Calculated properties

WTe3 (No. 63), +3.6% shear strain between [001] and [100] by DFT-LDA -> DOS near EF (about ±0.2 eV) 0.405 states/eV per atom, E_strained − E_unstrained 6.080 meV/atom, shear stress 2.209 GPa
Re2MoTe6 (No. 12), at 8 GPa by optB88-vdW -> DOS near EF (about ±0.2 eV) 0.485 states/eV per atom